First-principles data

crystal; system; theory; remark; result
bare, distorted (100) surface of cubic TaN; "surface Ta atom (bonded to 5 N, and to F of the adsorbate; 0.5 Å below the adsorbate-free surface's top heavy atom) beside reacted CH3F (split into CH3 (on Ta) and F (on Ta)), coverage 0.65 × 10¹⁴ cm⁻²"; r2SCAN on r2SCAN+rVV10 geometries; "the thin slab distorts; the surface is metastable, as it has a lower form; other products may be lower"; "Ta Bader charge (ground state) 2.22 e; Bader atomic charge q(Ta) in the core-hole final state, hole charge counted 1.73 e"
bare Ta(110) slab; "surface Ta atom (bonded to 10 Ta, and to Zn of the adsorbate; level with the adsorbate-free surface's top heavy atom; one of 3 alike) beside reacted ZnEt2 (split into C2H5Zn (on Ta) and C2H5 (on Ta)), coverage 0.81 × 10¹⁴ cm⁻²"; r2SCAN on r2SCAN+rVV10 geometries; other products may be lower; "Ta Bader charge (ground state) -0.04 e; Bader atomic charge q(Ta) in the core-hole final state, hole charge counted -0.76 e; initial-state ΔBE(Ta 4f7/2) range across like atoms (max − min) 0.06 eV"